Calculated properties

The Nb_Hf-In_Hf associate in monoclinic hafnium oxide (in its lowest form at each charge) was studied in HSE06 (remark: the supercell may bias an open shell's anisotropy; its two charges lie on unlike sites or axes; not checked against measurements), where its thermodynamic transition level ε(0/-1) relative to the valence band maximum at a hydrostatic volumetric strain of -1.5% equals 4.062 eV, its thermodynamic transition level ε(0/-1) relative to the valence band maximum at a hydrostatic volumetric strain of +1.5% equals 3.956 eV, its (0/-1) charge transition level above the VBM at -2% biaxial strain in the (001) plane equals 4.193 eV, its (0/-1) charge transition level above the VBM at +2% biaxial strain in the (001) plane equals 3.870 eV, its ε(0/-1) − E_VBM under [100] uniaxial stress at -1% strain equals 4.054 eV and its ε(0/-1) − E_VBM under [100] uniaxial stress at +1% strain equals 3.944 eV.

The Zn_Al-Zn_Al associate in corundum (alumina) (in its lowest form at each charge) was studied in HSE06 (remark: the spin is unsure; the supercell may bias an open shell's anisotropy; its two charges lie on unlike sites or axes; not checked against measurements), where its thermodynamic transition level ε(+1/0) relative to the valence band maximum at a hydrostatic volumetric strain of -1.5% equals 0.594 eV, its thermodynamic transition level ε(+1/0) relative to the valence band maximum at a hydrostatic volumetric strain of +1.5% equals 0.536 eV, its (+1/0) charge transition level above the VBM at -2% biaxial strain in the (001) plane equals 0.551 eV, its (+1/0) charge transition level above the VBM at +2% biaxial strain in the (001) plane equals 0.399 eV, its defect level E(+1/0) − E_v in the most stable orientation, uniaxially stressed along [100] to -1% strain equals 0.552 eV and its defect level E(+1/0) − E_v in the most stable orientation, uniaxially stressed along [100] to +1% strain equals 0.535 eV.

The Mg_C-Ge_C associate in cubic diamond (carbon) (in its lowest form at each charge) was studied in HSE06, where its thermodynamic transition level ε(+1/0) relative to the valence band maximum at a hydrostatic volumetric strain of -1.5% equals 0.458 eV, its thermodynamic transition level ε(+1/0) relative to the valence band maximum at a hydrostatic volumetric strain of +1.5% equals 0.485 eV, its (+1/0) transition level above the valence band maximum under -2% biaxial (001) in-plane strain, for the lowest-energy orientation equals 0.398 eV, its (+1/0) transition level above the valence band maximum under +2% biaxial (001) in-plane strain, for the lowest-energy orientation equals 0.380 eV, its defect level E(+1/0) − E_v in the most stable orientation, uniaxially stressed along [110] to -1% strain equals 0.418 eV and its defect level E(+1/0) − E_v in the most stable orientation, uniaxially stressed along [110] to +1% strain equals 0.429 eV.

Within HSE06, the Ge_Si-C_Si associate in α-quartz silica in P3_221 (in its lowest form at each charge) (remark: the supercell may bias an open shell's anisotropy; not checked against measurements) is found to have a thermodynamic transition level ε(+1/0) relative to the valence band maximum at a hydrostatic volumetric strain of -1.5% of 0.858 eV, a thermodynamic transition level ε(+1/0) relative to the valence band maximum at a hydrostatic volumetric strain of +1.5% of 0.962 eV, a (+1/0) charge transition level above the VBM at -2% biaxial strain in the (001) plane of 0.813 eV, a (+1/0) charge transition level above the VBM at +2% biaxial strain in the (001) plane of 1.014 eV, a defect level E(+1/0) − E_v in the most stable orientation, uniaxially stressed along [100] to -1% strain of 0.907 eV and a defect level E(+1/0) − E_v in the most stable orientation, uniaxially stressed along [100] to +1% strain of 0.914 eV.

Within HSE06, the Ti_Mg-Ga_Mg associate in periclase (magnesium oxide) (in its lowest form at each charge) (remark: the supercell may bias an open shell's anisotropy; not checked against measurements) is found to have a thermodynamic transition level ε(+1/-1) relative to the valence band maximum at a hydrostatic volumetric strain of -1.5% of 5.678 eV, a thermodynamic transition level ε(+1/-1) relative to the valence band maximum at a hydrostatic volumetric strain of +1.5% of 5.472 eV, a (+1/-1) transition level above the valence band maximum under -2% biaxial (001) in-plane strain, for the lowest-energy orientation of 5.713 eV, a (+1/-1) transition level above the valence band maximum under +2% biaxial (001) in-plane strain, for the lowest-energy orientation of 5.356 eV, a defect level E(+1/-1) − E_v in the most stable orientation, uniaxially stressed along [110] to -1% strain of 5.564 eV and a defect level E(+1/-1) − E_v in the most stable orientation, uniaxially stressed along [110] to +1% strain of 5.479 eV.

O on C's site next to a vacancy of Si in 3C-SiC in F-43m (in its lowest form at each charge) was studied in HSE06 (remark: the spin is unsure; not checked against measurements), where its thermodynamic transition level ε(+1/0) relative to the valence band maximum at a hydrostatic volumetric strain of -1.5% equals 1.106 eV, its thermodynamic transition level ε(+1/0) relative to the valence band maximum at a hydrostatic volumetric strain of +1.5% equals 1.171 eV, its (+1/0) transition level above the valence band maximum under -2% biaxial (001) in-plane strain, for the lowest-energy orientation equals 1.018 eV, its (+1/0) transition level above the valence band maximum under +2% biaxial (001) in-plane strain, for the lowest-energy orientation equals 1.068 eV, its defect level E(+1/0) − E_v in the most stable orientation, uniaxially stressed along [110] to -1% strain equals 1.064 eV and its defect level E(+1/0) − E_v in the most stable orientation, uniaxially stressed along [110] to +1% strain equals 1.114 eV.